Formula & Case & Theory & Remark & Areal density of contacts between nitrogen in the film and titanium in the electrode [per nm²] & Length of the shortest contact between nitrogen in the film and titanium in the electrode [Å] & Mean contact distance between the film's nitrogen and the electrode's titanium atoms [Å] & Areal density of contacts between aluminum in the film and titanium in the electrode [per nm²] & Length of the shortest contact between aluminum in the film and titanium in the electrode [Å] & Mean contact distance between the film's aluminum and the electrode's titanium atoms [Å] \\
\hline
a shorted capacitor of wurtzite AlN (0001) between Ti(0001) electrodes & 8 cation planes thick, hcp Ti strained to fit the film, single domain, at the interface that the polarization points away from & r²SCAN+rVV10 & not checked against measurements; the electrode is strained by up to 5.9%; an interface reacted & 72.1 & 2.10 & 2.12 & 36.0 & 2.74 & 2.75 \\